Calculated properties

Mg2B24C [P-4n2, no. 118], (001) facet, terminated by a half-occupied layer of B over Mg, from the bulk band edges / r2SCAN / VBM depth below vacuum 5.09 eV
cobalt sulfoantimonide (CoSbS) [P213, no. 198], (110) facet, terminated by a half-occupied layer of S over Co, from the bulk band edges / HSE06 / VBM depth below vacuum 5.49 eV
Ba2ZnO3 [C2/c, no. 15], (10-1) facet, terminated by BaZn over BaO2, from the bulk band edges / r2SCAN / VBM depth below vacuum 3.53 eV
Sr3Sc2O5Te [P4/mmm, no. 123], (001) facet, terminated by a half-occupied layer of Te over Sr, from the bulk band edges / HSE06 / VBM depth below vacuum 6.21 eV
orthorhombic lanthanum gallium oxide [Pnma, no. 62], (001) facet, terminated by 2 O over O, from the bulk band edges / r2SCAN / VBM depth below vacuum 6.52 eV
thortveitite-type indium digermanate, (111) facet, terminated by O over InO, from the bulk band edges / r2SCAN / VBM depth below vacuum 7.76 eV
PrSc3(BO3)4 [C2/c], (11-1) surface, ending in 3 O over ScO, from the bulk band edges / r2SCAN (remark: 4f levels left out) / VBM depth below vacuum 7.06 eV
Rb2C6O4Br2·2H2O [P21/c, no. 14], (011) facet, terminated by H over Rb, from the bulk band edges / HSE06 / VBM depth below vacuum 4.91 eV
SrMn(SO4)2 [R-3, no. 148], (10-14) facet, terminated by O over O and O, from the bulk band edges / HSE06 / VBM depth below vacuum 7.66 eV
SbSe2 [C2/m, no. 12], (111) facet, terminated by Se over Se and Sb, from the bulk band edges / r2SCAN+rVV10 / VBM depth below vacuum 5.39 eV
Mn2TiO6 [P-31m], (10-10) surface, ending in half a plane of MnO2 over half a plane of MnO2 and TiO2, from the bulk band edges / r2SCAN+U / VBM depth below vacuum 7.40 eV
Na2H4Te2O7 [P-1, no. 2], (101) facet, terminated by TeO over O, from the bulk band edges / r2SCAN / VBM depth below vacuum 6.30 eV
MgZnSi2As4 [I-4], (101) surface, ending in half a plane of As over Zn, from the bulk band edges / r2SCAN / VBM depth below vacuum 4.98 eV
Bi3AsS6 [P21/m, no. 11], (10-1) facet, terminated by S over Bi, from the bulk band edges / r2SCAN+rVV10 / VBM depth below vacuum 5.69 eV
Ba3Sb2O [Pbam, no. 55], (100) facet, terminated by Ba over Sb, from the bulk band edges / r2SCAN+rVV10 / VBM depth below vacuum 2.51 eV
Te2SO7 [Pmn21, no. 31], (110) facet, terminated by O over 2 O, from the bulk band edges / r2SCAN+rVV10 / VBM depth below vacuum 7.98 eV